First-principles data

* monoclinic hafnium oxide [P21/c, #14], Zr–Zr defect pair (Zr_Hf–Zr_Hf), charge -1, spin 1/2, about C1 symmetry, nucleus: Hf with 7 O at 2.03 to 2.25 Å, 3.35 Å from the atom with the most spin: DD-PBE0 on HSE06 geometries (remark: hardly checked against measurements for such a metal; the isotropic part lacks core polarization) isotropic hyperfine coupling constant of ¹⁷⁷Hf -6.21 MHz, ¹⁷⁷Hf dipolar HFC A_dip (A∥ = A_iso + 2A_dip) 0.85 MHz
* HZO (HfZrO4) [Pc, #7], C–C defect pair (C_O–C_O), polar orthorhombic phase, Hf and Zr in alternate (001) planes, charge -1, spin 1/2, on the O site with 2 Hf and 2 Zr at a mean 2.19 Å and the O site with 2 Hf and 2 Zr at a mean 2.19 Å, about C1 symmetry, nucleus: Hf with 6 O at 2.04 to 2.42 Å and 1 C at 2.56 Å, 2.56 Å from the atom with the most spin: r2SCAN on HSE06 geometries (remark: hardly checked against measurements for such a metal; this charge is never the stable one; the orbital term is left out, and may be large; the isotropic part lacks core polarization) isotropic hyperfine coupling constant of ¹⁷⁷Hf 44.5 MHz, ¹⁷⁷Hf dipolar HFC A_dip (A∥ = A_iso + 2A_dip) 5.67 MHz